DFT results

## reaction Si2H6* → 2 SiH3* on Co/Si-terminated CoSi(100) precovered with 1.9 (EtCp) per nm², slab cell with a surface area of 1.56 nm²
harmonic transition-state theory on RPBE//rev-vdW-DF2 results
remark: it may split as it lands; the barrier may be too high, as the path starts above the reactants' lowest state; a lower path, on which other bonds change too, may exist
log10 k_fwd (s⁻¹) at 200 °C: 2.1
log10 k_fwd (s⁻¹) at 300 °C: 4.0
log10 k_fwd (s⁻¹) at 400 °C: 5.2

## surface reaction CF2O_ads → CFO_ads + F_ads on single-crystal Pt(111)
harmonic transition-state theory on rev-vdW-DF2 results
remark: this method missed its lab check on barriers
log10 k_fwd (s⁻¹) at 200 °C: 7.2
log10 k_fwd (s⁻¹) at 300 °C: 7.7
log10 k_fwd (s⁻¹) at 400 °C: 8.1
common logarithm of the rate constant of the back reaction in s⁻¹ per site, at 300 °C and unit coverages: 7.9
log10 of the reactive sticking coefficient at 300 °C: -5.7

## reaction NiCp2* → Ni(Cp)* + (Cp)* on Ni/Si-terminated NiSi(111) precovered with 3.9 I per nm², slab cell with a surface area of 1.54 nm²
harmonic transition-state theory on rev-vdW-DF2 results
remark: this method missed its lab check on clean surfaces' barriers; the layer rearranges into a higher form than its reference, and a lower one may exist; DFT didn't follow the whole path; may be too fast, as any rise to the separated fragments isn't counted
log10 k_fwd (s⁻¹) at 200 °C: 0.2
log10 k_fwd (s⁻¹) at 300 °C: 2.4
log10 k_fwd (s⁻¹) at 400 °C: 4.0

## AlH2* → AlH* + H* step on a θ-CuAl2(101) slab with mixed Al/Cu termination
harmonic transition-state theory on RPBE//rev-vdW-DF2 results
log10 k_fwd (s⁻¹) at 200 °C: 10.9
log10 k_fwd (s⁻¹) at 300 °C: 11.3
log10 k_fwd (s⁻¹) at 400 °C: 11.6
common logarithm of the rate constant of the back reaction in s⁻¹ per site, at 300 °C and unit coverages: 9.2